DFT results

r2SCAN+U gives Sr2TaVO6 (I4/m) a ΔHf of -3.25 eV atom⁻¹.
r2SCAN+rVV10 predicts that KOsCl6 (C2/m) has a ΔHf of -1.13 eV atom⁻¹.
r2SCAN+U gives LiOsWO6 (P-42_1m) a ΔHf of -1.86 eV atom⁻¹.
r2SCAN+D4 gives Ir3Se2I5 (P-1) a ΔHf of -0.20 eV atom⁻¹.
r2SCAN meta-GGA predicts that double perovskite Ca2MnReO6 has a ΔHf of -2.51 eV atom⁻¹.
r2SCAN+U predicts that Li5Mn3O8 (C2/m) has a ΔHf of -2.15 eV atom⁻¹.
r2SCAN+U predicts that MnB2O4 (C2) has a ΔHf of -2.48 eV atom⁻¹.
r2SCAN meta-GGA predicts that Mg2SiN3 (Cmc2_1) has a ΔHf of -0.96 eV atom⁻¹.
r2SCAN meta-GGA predicts that KPbNbTcO6 (P4mm) has a ΔHf of -2.15 eV atom⁻¹.
r2SCAN meta-GGA predicts that RbAg2F7 (Pnma) has a ΔHf of -1.60 eV atom⁻¹.
r2SCAN+U predicts that U2O5 (Cmcm) has a ΔHf of -3.40 eV atom⁻¹.
r2SCAN+U gives double perovskite Y2NiRuO6 a ΔHf of -2.63 eV atom⁻¹.
r2SCAN+rVV10 gives Li7N2Br (Amm2) a ΔHf of -0.65 eV atom⁻¹.
r2SCAN+rVV10 predicts that Rb5I4Br (I4/m) has a ΔHf of -1.76 eV atom⁻¹.
PBE0 predicts that CsRbF4 (I4_1/amd) has a ΔHf of -1.87 eV atom⁻¹.
r2SCAN meta-GGA predicts that double perovskite Ba2LuIrO6 has a ΔHf of -2.63 eV atom⁻¹.
GGA-PBE predicts that delta-YH2 has a ΔHf of -0.71 eV atom⁻¹. Experimentally, YH2 (Fm-3m) has a formation enthalpy of -0.7663 eV/atom (cubic, 298 K).
r2SCAN meta-GGA gives Mn2Ir4ZnGa (R-3m) a ΔHf of -0.43 eV atom⁻¹.
r2SCAN+rVV10 predicts that Th3ReSi4Cl (P-3m1) has a ΔHf of -0.84 eV atom⁻¹.
r2SCAN+U predicts that Ba4Co4O11 (R-3m) has a ΔHf of -1.94 eV atom⁻¹.
r2SCAN meta-GGA predicts that Ti2Nb3Re2Cu (R-3m) has a ΔHf of -0.20 eV atom⁻¹.
r2SCAN meta-GGA gives CsPrPt2 (R-3m) a ΔHf of -0.52 eV atom⁻¹.
r2SCAN meta-GGA gives Ti2TcAl (Fm-3m) a ΔHf of -0.52 eV atom⁻¹.
GGA-PBE predicts that BiVO4 (R3) has a ΔHf of -1.83 eV atom⁻¹.